First-principles data

Crystal  Space group  System  Functional  Result
UPdSb$_2$  P4/nmm  +2% biaxial strain in the (001) plane  hybrid DFT (HSE06)  net magnetic moment μ 0.0 μ_B/atom
NaSrCoH$_6$  F$\bar{4}$3m  -  SCAN  ΔH$_f$ -0.5 eV atom⁻¹